First-principles data

compound  space group  case  theory  remark  result
GdAuCu4  F-43m  neutral Cu-on-Au antisite, 24-atom cell  DFT-r2SCAN  -  density of states within about 0.4 eV of the Fermi level 0.455 states/eV per atom; spin polarisation near the Fermi level -7.25 %; net spin moment of the cell 29.2 μB; largest spin moment on one atom 6.835 μB
KMgSbCl₆  P312  -  DFT-r2SCAN  -  bulk modulus 17 GPa
Hf5CN4  I4/mmm  -  PET-OMAD-S (machine-learned potential)  without LO-TO splitting  highest zone-center phonon frequency 602 cm⁻¹
HfTi6Sn4  R-3m  (10-11) surface, 4.8 Å film  DFT-HSE06  -  calculated band gap 0.00 eV
RbGaPH  P3m1  (112̄0) surface plane, 7.9 Å film  DFT-HSE06  -  ionization potential 3.90 eV
La2Ru3CoGa4  C222  Ir substituting for Ru (site 2 of 3), 1 in 9  r²SCAN+SOC  doubtful: the average over energy may be far from the value at the Fermi level itself, and can even change the other way  density of states within about 0.4 eV of the Fermi level 0.599 states/eV per atom
CoNi5  P-6m2  (11-20) surface, 6.1 Å film  DFT-PBEsol  -  mean distance to the nearest neighbour 2.366 Å; distance between the film's outermost nuclei 4.721 Å; shortest distance between two atoms 2.346 Å
La₃IrPd₂Sn₃  P6̄2m  neutral La interstitial, 27-atom cell, from the pure elements  DFT-HSE06  doubtful: it includes the strain energy of another functional's geometry  formation energy 5.25 eV